Within vdW-DF, Sr5CaGeO8 [Immm] is found to have an electron effective mass m* of 0.44 m₀.
Within r2SCAN meta-GGA, Sr2Lu2AgAuS6 [Amm2] is found to have an electron effective mass m* of 0.70 m₀.